Computed values

r²SCAN+rVV10 run on CsRbZnBr₄ (P2₁/m) finished: minimum zinc–bromine bond distance d_min = 2.38 angstrom, minimum rubidium–bromine bond distance d_min = 3.40 angstrom, minimum cesium–bromine bond distance d_min = 3.61 angstrom